rev-vdW-DF2 gives CH3N(CH3)CH2CHCH2 adsorbed on Ni/Si-terminated NiSi(010) (axes b < a < c) a minimum adsorbate–surface C–Si distance of 1.95 angstrom, a minimum adsorbate–surface N–Si distance of 2.09 angstrom, a longest C–C bond in the adsorbed species of 1.55 angstrom and a r_max(C–N), adsorbate-internal bonds of 1.51 angstrom.